Calculated properties

Q: What does HSEsol give for a neutral Se monovacancy (V_Se) (site 6 of 6) in a sheet of ScBiSb2Se6 (20-atom cell) (remark: doubtful)?
A: The ionization potential (IP) is 5.3 eV.

Task: estimate the GGA-PBEsol result for a neutral Nb monovacancy (V_Nb) (next to 12 Co and 4 Nb) in TiNb3Co8 (P3m1, No. 156) (36-atom cell, from the pure elements).
Answer: formation energy E_f 2.5 eV

Task: estimate the mBEEF result for a neutral Pb monovacancy (V_Pb) in La2PbSnO6 (R3, No. 146) (40-atom cell, from the pure elements) (remark: doubtful: it includes the strain energy of another functional's geometry).
Answer: formation energy E_f 2.3 eV

Q: What does r²SCAN give for Nb2FePtSn2 (I-42d)?
A: The unit-cell parameter a is 6.117 Å and the cell length c is 12.12 Å.

Task: estimate the PET-OMAD-S (machine-learned potential) result for the (010) face of Pd3Au2Al (Cmmm, No. 65) (12.4 Å film).
Answer: surface energy 1.6 J/m2

Task: estimate the PBEsol+D3(BJ) result for the (010) face of BaAu2SnS4 (I222, No. 23) (11.5 Å film).
Answer: ionization potential (IP) 6.0 eV

Task: estimate the GGA-PBEsol result for HfTi3Au4 (Fmm2, No. 42).
Answer: volume 17 Å³ per atom

Q: What does GGA-PBEsol give for Sc on the Lu site (Sc_Lu) in LuPt2Si2 (P4/nmm, No. 129) (1 in 8)?
A: The substitution energy is 0.3 eV.

Task: estimate the HSE result for a neutral Ba monovacancy (V_Ba) in Ba2Au4In3Sb (P-4m2, No. 115) (30-atom cell).
Answer: density of states N(E) averaged over approximately E_F ± 0.4 eV 0.403 states/eV per atom

Q: What does DD-RSH-CAM give for a neutral O monovacancy (V_O) (3-fold site) in ZnIn2TiO6 (R3, No. 146) (40-atom cell)?
A: The calculated widest band gap in the vicinity of the Fermi level is 3.402 eV and the calculated occupied-unoccupied gap is 3.402 eV.

Q: What does PBEsol+SOC give for the (100) face of YFeSi (P4/nmm, No. 129) (6.0 Å film)?
A: The density of states N(E) averaged over approximately E_F ± 0.2 eV is 0.978 states/eV per atom, the largest local spin magnetic moment μ_spin is 1.300 μ_B and the highest atom-resolved orbital moment m_L in absolute value is 0.045 μ_B.

Task: estimate the HISS result for a two-dimensional crystal of Bi2Sb4S3Te6 (Cm, No. 8) (2 layers).
Answer: m_e* 0.17 m_e

Q: What does GGA-PBEsol give for neutral antisite Ge on the Co sublattice (Ge_Co) in CoNbGe2 (P4/nmm, No. 129) (32-atom cell, from the pure elements)?
A: The formation energy E_f is 1.4 eV.

Q: What does WC give for Li2MgNi3H9 (P-3m1)?
A: The density of states N(E) averaged over approximately E_F ± 0.4 eV is 0.135 states/eV per atom.

Q: What does HSE06+D3(BJ) give for a neutral O monovacancy (V_O) in RbO8 (P4/mmm, No. 123) (36-atom cell)?
A: The density of states N(E) averaged over approximately E_F ± 0.4 eV is 0.222 states/eV per atom.

Task: estimate the r²SCAN result for a neutral Mn-on-Ir antisite in Mn2IrAl (F-43m) (32-atom cell).
Answer: average outward movement of the atoms coordinating the defect site 0.001 Å and max. displacement of host atoms 0.010 Å

Task: estimate the GGA-PBEsol result for a neutral Zr monovacancy (V_Zr) in SrZrO3 (C2/m, No. 12) (40-atom cell).
Answer: average outward movement of the atoms coordinating the defect site 0.214 Å and max. displacement of host atoms 0.770 Å

Task: estimate the HSE result for Cs2TeCl4I2 (I4/mmm, No. 139).
Answer: m_e* 0.50 m_e

Task: estimate the GGA-PBEsol result for Ga on the Sn site (Ga_Sn) (next to 3 Ge and 1 Sn) in Sn5SiGe6 (P1, No. 1) (1 in 10).
Answer: substitution energy -0.1 eV

Q: What does LDA give for the (10-10) face of RhCo (P-3m1, No. 164) (9.0 Å film)?
A: The WF is 4.8 eV.

Q: What does N12-SX give for SrAlSiN3 (P21)?
A: The calculated widest band gap in the vicinity of the Fermi level is 4.652 eV and the calculated occupied-unoccupied gap is 4.652 eV.

Q: What does r²SCAN give for Zn on the Al site (Zn_Al) in Zr2AgAl (P4/mmm, No. 123) (1 in 8)?
A: The substitution energy is 0.5 eV.

Q: What does HSE give for the (010) face of Ir7Rh3 (C2/m, No. 12) (3.8 Å film)?
A: The calculated band-gap energy is 0.0 eV.

Task: estimate the r²SCAN result for the (10-10) surface of Ca4Pt3Ag (R-3m) (4.3 Å film).
Answer: density of states N(E) averaged over approximately E_F ± 0.2 eV 0.408 states/eV per atom